PtCuSn₂, (101̄0) slab, about 11 Å thick | GGA-PBE | DOS near EF (about ±0.2 eV): 0.464 states/eV per atom
TaPtAs2Br2 (Pm), sheet, 2 layers | PBE+D3(BJ) | DOS near EF (about ±0.2 eV): 0.504 states/eV per atom
Ta₃Ge₄Si₂ (No. 5), (001) face, 6.7 Å film | GGA-PBEsol | DOS near EF (about ±0.2 eV): 0.889 states/eV per atom
HfMoN₂ (No. 187), (112̄0) face, 8.8 Å film | AM05 | DOS near EF (about ±0.2 eV): 0.440 states/eV per atom
Cu₃Bi₂ (No. 164) | r2SCAN+D3(BJ) (remark: doubtful) | DOS near EF (about ±0.2 eV): 0.381 states/eV per atom
NaCl-type ScBi, (001) face, 5.9 Å film | DFT-LDA (remark: doubtful) | DOS near EF (about ±0.2 eV): 0.238 states/eV per atom
TlGaSeTe (No. 164), 2D form, 1 layer | PBE+D3(BJ) | DOS near EF (about ±0.2 eV): 0.102 states/eV per atom
Al (No. 166), (101̄1) face, 17.5 Å film | r²SCAN | DOS near EF (about ±0.2 eV): 0.245 states/eV per atom